At the r²SCAN+rVV10 level, the (10-14) surface of Y2N (space group R-3m) shows a work function of 2.7 eV.

At the DFT (r2SCAN) level, V2Co3Sn2 (space group I4/mmm) (remark: the magnetic order is undecided) shows a largest atomic moment of 1.63 μB, a magnetisation of 0.01 T, a size of the spin polarisation at Fermi level of 0.00 % and a lead of parallel spins over the best other order of -1 meV per magnetic atom.